Calculated properties

[a learned potential, on a structure that the potential relaxed and DFT didn't] monoclinic bismuth sulfide BiS2 (C2/m): MLIP-relaxed volume (no DFT relaxation) = 26.11 Å^3/atom, MLFF formation energy E_form of the MLFF-optimised structure without DFT re-optimisation = -0.205 eV atom⁻¹, machine-learned force field energy above the hull of competing phases (MLFF-optimised geometry, not optimised by DFT) = 53 meV atom⁻¹
[r2SCAN] (10-10)-oriented hexagonal lithium oxide Li2O surface (P-6): surface energy σ = 0.70 J m-2
[r2SCAN] orthorhombic copper manganese telluride Cu2Mn3Te4 (Pbcn): calculated minimum vertical gap between the valence and conduction bands = 1.07 eV
[r2SCAN] hexagonal calcium boride Ca15B8 (P-62m), without spin polarization: formation energy = 0.02 eV atom⁻¹
[r2SCAN] tetragonal vanadium palladium selenide VPd5Se (P4/mmm): shear elastic modulus = 49 GPa, elastic modulus (E) = 132 GPa
[r2SCAN] rhombohedral palladium telluride Pd3Te2 (R32): bulk modulus B_0 = 86 GPa
[r²SCAN+U] tetragonal lanthanum molybdenum oxide La2Mo2O7 (I41/a): density ρ = 6.44 g cm⁻³, energy relative to competing phases = -7 meV atom⁻¹
[r2SCAN] GaZrO4 (P21/c): density ρ = 5.21 g cm⁻³, energy relative to competing phases = 121 meV atom⁻¹, cohesion energy = 5.94 eV atom⁻¹